First-principles data

We ran DFT-PBEsol on a neutral Ni vacancy (next to 6 Al, 2 Co, 4 Ni and 2 Ti) in TiCoNi2Al2 (Amm2) (24-atom cell, from the pure elements) and found that its E_form is 1.3 eV.
When a neutral Ga-on-In antisite (site 1 of 2) in In2GaAlO6 (R3) (40-atom cell, from the pure elements) is calculated with PBE+D3(BJ) (remark: doubtful: it includes the strain energy of another functional's geometry), the E_form is -0.6 eV.
When a neutral Ge vacancy (site 2 of 5) in Ge7Si (Amm2) (32-atom cell, Ge-rich) is calculated with SevenNet-l3i5 (machine-learned potential), the E_form is 1.8 eV.
When a neutral carbon vacancy defect (Va_C) (next to 2 V and 4 Zr) in VZrC2 (P4/mmm) (under +1.5% of biaxial strain in the (001) plane, 32-atom cell, from the pure elements) is calculated with DFT (r2SCAN), the E_form is 0.5 eV.
We ran SCAN on a neutral silicon-on-niobium antisite defect (Si_Nb) in NbSiC2 (P6_3mc) (32-atom cell, from the pure elements) (remark: doubtful: it includes the strain energy of another functional's geometry) and found that its E_form is -0.5 eV.
When neutral copper in an interstitial position (Cu_i) in Ga3InSb3As (Amm2) (32-atom cell, from the pure elements) is calculated with r2SCAN+D3(BJ)-ATM, the E_form is 1.4 eV.
When a neutral tantalum vacancy defect (Vac_Ta) in TaAsO5 (P4/nmm) (28-atom cell, from the pure elements) is calculated with DFT-PBE, the E_form is 18.5 eV.
When a neutral Li interstitial in Ga3AsSb2 (I-4m2) (30-atom cell, from the pure elements) is calculated with PET-MAD-S 1.6+D3(BJ) (machine-learned potential), the E_form is -0.6 eV.
When a neutral nitrogen vacancy defect (Vac_N) in AlTi3N4 (P-43m) (32-atom cell, from the pure elements) is calculated with DFT (r2SCAN), the E_form is 4.0 eV.
When a neutral Si vacancy (site 4 of 6) in Si6C5Ge (P1) (36-atom cell, from the pure elements) is calculated with DFT (LDA) (remark: doubtful: it includes the strain energy of another functional's geometry), the E_form is 4.9 eV.
When a neutral silicon-on-tin antisite defect (Si_Sn) in SnSi3 (Cmcm) (32-atom cell, Si-rich) is calculated with DFT-PBEsol, the E_form is 0.3 eV.
We ran vdW-DF-cx on a neutral selenium-on-platinum antisite defect (Se_Pt) in PtSeTe (P3m1) (27-atom cell, from the pure elements) (remark: doubtful: it includes the strain energy of another functional's geometry) and found that its E_form is 1.0 eV.
When a neutral Ru vacancy in Fe7Ru (Im-3m) (32-atom cell, Ru-rich) is calculated with MACE-MPA-0 (machine-learned potential), the E_form is 1.6 eV.
We ran rVV10 on a neutral selenium vacancy defect (Vac_Se) (site 4 of 6) in Sn2Ge2SSe3 (Pm) (32-atom cell, from the pure elements) and found that its E_form is 2.1 eV.
We ran DFT (LDA) on a neutral selenium-on-tellurium antisite defect (Se_Te) in GeSb2Se2Te2 (R-3m) (28-atom cell, from the pure elements) (remark: doubtful: it includes the strain energy of another functional's geometry) and found that its E_form is 0.2 eV.
When a neutral germanium vacancy (Vac_Ge) in germanium-I (32-atom cell, from the pure elements) is calculated with Tersoff (force field), the E_form is 3.6 eV. In the lab, Ge (Fd-3m) shows a vacancy formation energy of 192.9 kJ/mol.
We ran SevenNet-0+D3(BJ) (machine-learned potential) on a neutral aluminum antisite on the bismuth site in rhombohedral perovskite BiAlO₃ (pure-element reservoirs, 40-atom supercell) and found that its E_form is -2.1 eV.
When a neutral Ga vacancy (next to 4 P) in Ga2AsP (P-4m2) (32-atom cell, from the pure elements) is calculated with PET-OMat-S (machine-learned potential), the E_form is 3.9 eV.
We ran DFT-PBEsol on neutral lithium in an interstitial position (Li_i) in wadsleyite (magnesium orthosilicate) (Imma) (28-atom cell, from the pure elements) and found that its E_form is 2.6 eV.
When a neutral sulfur vacancy defect (Vac_S) (site 2 of 2) in Cd5S2SeTe2 (Cm) (30-atom cell, from the pure elements) is calculated with WC (remark: doubtful: it includes the strain energy of another functional's geometry), the E_form is 2.8 eV.
We ran SevenNet-l3i5 (machine-learned potential) on a neutral oxygen vacancy defect (Vac_O) (site 4 of 6) in AlGa3O6 (Cm) (30-atom cell, from the pure elements) and found that its E_form is 5.1 eV.
We ran DFT-PBEsol on a neutral germanium vacancy defect (Vac_Ge) (next to 3 Ge and 1 Sn) in SnGe3 (P6_3mc) (32-atom cell, Ge-rich) and found that its E_form is 1.7 eV.
We ran PET-OMAD-S (machine-learned potential) on a neutral arsenic vacancy defect (Vac_As) in In3AsSb2 (P3m1) (24-atom cell, from the pure elements) and found that its E_form is 2.1 eV.
We ran DFT-PBE on a neutral silver vacancy defect (Vac_Ag) (site 1 of 2) in CdAg4SrO4 (C2) (30-atom cell, from the pure elements) and found that its E_form is 1.1 eV.